compound; system; theory; remark; migration volume (positive if pressure raises the barrier) [Å³]
rhombohedral perovskite LaAlO3; Ag(i) migration, path: the lowest for long-range travel, charge +2; PBEsol; "rough, as the host's stress is far from linear; depends on the cell's size; not checked against measurements"; 4.2